Computed values

With r2SCAN+rVV10, we obtain for CaC12 [P6/mmm] a R at λ = 450 nm of 16 %, a R at λ = 550 nm of 38 %, a R at λ = 633 nm of 64 % and a R at λ = 650 nm of 70 %.
Calculations on trigonal ZnMnF₆ [P3̄1c] with r2SCAN+U yield an occupation n_3d per Zn atom of 9.9, a zinc 3d band centre (filled states only, valence band top at zero) of -2.47 eV, an occupation n_3d per Mn atom of 4.6, a manganese 3d band centre (filled states only, valence band top at zero) of -3.47 eV, an occupation n_2p per F atom of 5.6 and a fluorine 2p band centre (filled states only, valence band top at zero) of -2.17 eV.
Calculations on V5Re4 [I4/mmm] with r2SCAN yield a plasma frequency of 5.68 eV, a square root of the mean-square Fermi velocity of 6.02 ×10⁵ m/s, an interconnect figure of merit ρλ of 9.75 ×10⁻¹⁶ Ω m², a plasma frequency along the direction where it is lowest of 5.52 eV, a plasma frequency along the direction where it is highest of 5.98 eV and a resistivity × MFP along the best axis of 8.62 ×10⁻¹⁶ Ω m².
With r2SCAN, we obtain for cubic ScFe₄Al [F4̄3m] an unscreened Drude ħω_p of 3.89 eV, a lowest bulk plasmon energy of 15.63 eV, a plasmonic quality factor −ε1/ε2 at 633 nm of 0.18, a percentage of solar radiation absorbed by an opaque slab of 38 %, a luminous transmittance T_lum for a 10 nm thin film of 25 % and an average interband dielectric loss factor ε″ over the 800–2500 nm band of 52.